[LDA] TiO2:Al (rutile, 2 Al_Ti + 1 V_O in 8 f.u.), lowest arrangement found, (100) film clamped to the lattice of RuO2, space group Cm, the ideal rutile cell's axes, single domain at 0 K and fixed strain (remark: the same calculation in r2SCAN+rVV10 missed its lab check; functionals give different space groups; the cell is polar, so this may be a frozen ferroelectric's response; r2SCAN+rVV10 missed a lab check of how strain shifts anatase's soft mode; undoped rutile TiO2 comes out much too soft): polarization induced by 1 MV/cm (normal to the film, in the softer sense) = 2.89 μC/cm², energy density stored at 1 MV/cm (normal to the film, in the softer sense) = 1.45 J/cm³
[r2SCAN+rVV10 with PBEsol's Born charges and ε∞] (Al, F) co-doped rutile TiO2 with 1 Al replacing Ti and 1 F replacing O in 8 formula units, coherent (101) epitaxy on SnO2, most stable of the configurations tested, P1, ideal rutile setting, single-domain state at 0 K, strain held fixed (remark: this method missed its lab check; for one orientation of the dopants; the cell is polar, so this may be a frozen ferroelectric's response; r2SCAN+rVV10 missed a lab check of how strain shifts anatase's soft mode; undoped rutile TiO2 comes out much too soft): polarization induced by 1 MV/cm (normal to the film, in the softer sense) = 8.67 μC/cm², energy density stored at 1 MV/cm (normal to the film, in the softer sense) = 4.44 J/cm³
[LDA] perovskite modification of BaTiO3, (001) film, -1% epitaxial strain, P4mm phase, pseudocubic a ≤ b, monodomain, at constant strain and T = 0 K (remark: the same calculation in r2SCAN+rVV10 missed its lab check; functionals give different space groups; the cell is polar, so this may be a frozen ferroelectric's response; r2SCAN+rVV10 missed a lab check of how strain shifts anatase's soft mode): polarization induced by 1 MV/cm (normal to the film, in the softer sense) = 3.25 μC/cm², energy density stored at 1 MV/cm (normal to the film, in the softer sense) = 1.65 J/cm³
[r2SCAN+rVV10 with PBEsol's Born charges and ε∞] r-TiO2 (rutile phase), (111) film clamped to the lattice of SnO2, space group Cc, the ideal rutile cell's axes a ≤ b, single domain at 0 K and fixed strain (remark: this method missed its lab check; the cell is polar, so this may be a frozen ferroelectric's response; r2SCAN+rVV10 missed a lab check of how strain shifts anatase's soft mode; undoped rutile TiO2 comes out much too soft): polarization induced by 1 MV/cm (normal to the film, in the softer sense) = 13.34 μC/cm², energy density stored at 1 MV/cm (normal to the film, in the softer sense) = 7.04 J/cm³
[PBEsol] rock-salt MgO with 2 Be for Mg in 16 formula units, one quasi-random cell, (001) film clamped to the lattice of TiN, space group P1, pseudocubic axes a ≤ b, single domain at 0 K and fixed strain (remark: not checked against measurements; r2SCAN+rVV10 missed a lab check of how strain shifts anatase's soft mode; r2SCAN+rVV10 misses the rise in permittivity seen in real (Be,Mg)O films): polarization induced by 1 MV/cm (normal to the film, in the softer sense) = 0.78 μC/cm², energy density stored at 1 MV/cm (normal to the film, in the softer sense) = 0.40 J/cm³
[PBEsol] perovskite modification of SrTiO3, (110) film at +1% biaxial strain, space group Cc, pseudocubic axes a ≤ b, single domain at 0 K and fixed strain (remark: the same calculation in r2SCAN+rVV10 missed its lab check; seems to include a switch that may be irreversible; the cell is polar, so this may be a frozen ferroelectric's response; r2SCAN+rVV10 missed a lab check of how strain shifts anatase's soft mode; omits the quantum motion that keeps real SrTiO3 non-polar): polarization induced by 1 MV/cm (normal to the film, in the softer sense) = 39.94 μC/cm², energy density stored at 1 MV/cm (normal to the film, in the softer sense) = 5.21 J/cm³
[r2SCAN+rVV10 with PBEsol's Born charges and ε∞] rutile TiO2 with 1 Sn for Ti in 8 formula units, (101) film clamped to the lattice of SnO2, space group P1, the ideal rutile cell's axes, single domain at 0 K and fixed strain (remark: this method missed its lab check; for one orientation of the dopants; the cell is polar, so this may be a frozen ferroelectric's response; r2SCAN+rVV10 missed a lab check of how strain shifts anatase's soft mode; undoped rutile TiO2 comes out much too soft): polarization induced by 1 MV/cm (normal to the film, in the softer sense) = 10.05 μC/cm², energy density stored at 1 MV/cm (normal to the film, in the softer sense) = 4.97 J/cm³
[r2SCAN+rVV10 with PBEsol's Born charges and ε∞] perovskite SrTiO3 with 1 Sr replaced by La and 1 Ti by Al in a supercell of 4 formula units, lowest arrangement found, (111) film at 0% biaxial strain, space group P1, pseudocubic axes a ≤ b ≤ c, single domain at 0 K and fixed strain (remark: this method missed its lab check; functionals disagree on how polar it is; for one orientation of the dopants; r2SCAN+rVV10 missed a lab check of how strain shifts anatase's soft mode; omits the quantum motion that keeps real SrTiO3 non-polar): polarization induced by 1 MV/cm (normal to the film, in the softer sense) = 9.31 μC/cm², energy density stored at 1 MV/cm (normal to the film, in the softer sense) = 4.07 J/cm³
[r2SCAN+rVV10 with PBEsol's Born charges and ε∞] TiO2:Mg (rutile, 1 Mg_Ti + 1 V_O in 8 f.u.), most energetically favorable configuration examined, (110) film with -2% biaxial misfit strain, symmetry Cm, ideal rutile parent-cell axes a ≤ b, constant-strain monodomain response at 0 K (remark: this method missed its lab check; for one orientation of the dopants; the cell is polar, so this may be a frozen ferroelectric's response; r2SCAN+rVV10 missed a lab check of how strain shifts anatase's soft mode; undoped rutile TiO2 comes out much too soft): polarization induced by 1 MV/cm (normal to the film, in the softer sense) = 6.09 μC/cm², energy density stored at 1 MV/cm (normal to the film, in the softer sense) = 3.11 J/cm³
[LDA] rutile TiO2 with 1 Al for Ti and 1 F for O in 8 formula units, lowest arrangement found, (110) film clamped to the lattice of MoO2, space group P1, the ideal rutile cell's axes a ≤ b, single domain at 0 K and fixed strain (remark: the same calculation in r2SCAN+rVV10 missed its lab check; the cell is polar, so this may be a frozen ferroelectric's response; r2SCAN+rVV10 missed a lab check of how strain shifts anatase's soft mode; undoped rutile TiO2 comes out much too soft): polarization induced by 1 MV/cm (normal to the film, in the softer sense) = 3.96 μC/cm², energy density stored at 1 MV/cm (normal to the film, in the softer sense) = 1.98 J/cm³
[LDA] perovskite modification of KNbO3, (001) film, -1% epitaxial strain, P4mm phase, pseudocubic a ≤ b, monodomain, at constant strain and T = 0 K (remark: the same calculation in r2SCAN+rVV10 missed its lab check; functionals give different space groups; the cell is polar, so this may be a frozen ferroelectric's response; r2SCAN+rVV10 missed a lab check of how strain shifts anatase's soft mode): polarization induced by 1 MV/cm (normal to the film, in the softer sense) = 2.36 μC/cm², energy density stored at 1 MV/cm (normal to the film, in the softer sense) = 1.20 J/cm³
[r2SCAN+rVV10 with PBEsol's Born charges and ε∞] rutile TiO2, (101) film strained 25% of the way to the lattice of MoO2, space group P1, the ideal rutile cell's axes, single domain at 0 K and fixed strain (remark: this method missed its lab check; its symmetry isn't settled; r2SCAN+rVV10 missed a lab check of how strain shifts anatase's soft mode; undoped rutile TiO2 comes out much too soft): polarization induced by 1 MV/cm (normal to the film, in the softer sense) = 27.38 μC/cm², energy density stored at 1 MV/cm (normal to the film, in the softer sense) = 11.54 J/cm³